{"formula": "In1 N2 Sc1", "sg": "#15", "case": "O at the N position (next to 3 In and 3 Sc), on 1 of 16 sublattice sites", "xc": "MACE-MPA-0 (machine-learned potential)", "substitutional energy [eV]": -3.0}